Simulation summary

| Formula | System | Theory | Remark | Shortest chlorine–oxygen distance, from the molecule to an inhibitor [angstrom] | z-position of the precursor Mo relative to the top heavy atom of the undisturbed layer [angstrom] | Adsorbate net charge from Bader analysis [e] |
|---|---|---|---|---|---|---|
| bare Cu(111) | MoO2Cl2 adsorbed on a full inhibitor layer of acetic acid (bound by AcOH → C2H3O2* + ½ H2; 6.7 per nm²), less one molecule per cell,, 1.48 nm² cell | r2SCAN+rVV10 | it binds more strongly between the inhibitors | 3.03 | 1.8 | -0.23 |